Simulation summary

When chlorine replacing oxygen in amorphous Hf16.67Si16.67O66.67 (at.%) (mean over sites) is calculated with HSE06 (remark: this method missed its lab check; a learned potential made the glass; only 1 of 6 sites gave a value), the vertical level above valence band (charge -1 to 0) is 2.58 eV and the vertical level below conduction band (charge -1 to 0) is 3.30 eV.